1. trigonal Ga4Al2As3Sb3 (space group No. 156), +3% biaxial strain in the (0001) plane: DFT-r2SCAN lattice strain perpendicular to the (0001) planes -1.370 %
2. hexagonal LaYO3 (space group No. 187), +1.6% biaxial strain in the (0001) plane: DFT-HSE06 lattice strain perpendicular to the (0001) planes -0.417 %
3. rhombohedral Nb2V3Mo (space group No. 166), -2% biaxial strain in the (0001) plane: DFT-r2SCAN lattice strain perpendicular to the (0001) planes 2.141 %
4. hexagonal Hg3S2Se (space group No. 186), +1% biaxial strain in the (0001) plane: DFT-r2SCAN lattice strain perpendicular to the (0001) planes -0.903 %
5. Sc2Ti3N4 (space group P-3m1), +1% biaxial strain in the (0001) plane: DFT-r2SCAN lattice strain perpendicular to the (0001) planes -0.435 %
6. SiBi4Te7 (space group P-3m1), -0.75% biaxial strain in the (0001) plane: r2SCAN+rVV10 lattice strain perpendicular to the (0001) planes 0.818 %
7. trigonal Cd2Mg6S5Te3 (space group No. 156), +0.5% biaxial strain in the (0001) plane: DFT-HSE06 lattice strain perpendicular to the (0001) planes -0.392 %
8. trigonal Ta2Cr3C2N3 (space group No. 156), -1.5% biaxial strain in the (0001) plane: DFT-r2SCAN lattice strain perpendicular to the (0001) planes 0.642 %
9. La2GeCl2 (space group R-3m), +1.6% biaxial strain in the (0001) plane: HSE06+D3 lattice strain perpendicular to the (0001) planes -1.318 %
10. hexagonal Ti2SnN (space group No. 194), -2% biaxial strain in the (0001) plane: DFT-r2SCAN lattice strain perpendicular to the (0001) planes 2.184 %
11. hexagonal WMo2Se6 (space group No. 187), +3% biaxial strain in the (0001) plane: HSE06+D3 lattice strain perpendicular to the (0001) planes -1.033 %
12. rhombohedral Ca4Co3Ir3Pb2 (space group No. 166), +1% biaxial strain in the (0001) plane: DFT-r2SCAN lattice strain perpendicular to the (0001) planes -0.660 %
13. rhombohedral NaBiTi2O6 (space group No. 146), -1.2% biaxial strain in the (0001) plane: DFT-r2SCAN lattice strain perpendicular to the (0001) planes 0.794 %
14. C40 TaSi2 (space group No. 181), -0.75% biaxial strain in the (0001) plane: DFT-r2SCAN lattice strain perpendicular to the (0001) planes 0.266 %
15. hexagonal CePt2Zn3 (space group No. 191), -2% biaxial strain in the (0001) plane: DFT-PBEsol lattice strain perpendicular to the (0001) planes 1.940 %
16. hexagonal Fe6GaGe (space group No. 187), -1% biaxial strain in the (0001) plane: DFT-r2SCAN lattice strain perpendicular to the (0001) planes 0.509 %